| formula | symmetry | system | theory | E_surf [J/m²] |
|---|---|---|---|---|
| B2 YMg | Pm-3m | (110) surface plane | DFT (r2SCAN) | 1.1 |
| hexagonal ReB2 | P6_3/mmc | (10-10) surface plane | DFT-PBE | 3.2 |
| NaCuTe | P4/nmm | (111) surface | DFT (r2SCAN) | 0.2 |
| cubic VMo3 | Fm-3m | (100) surface plane | DFT (r2SCAN) | 3.7 |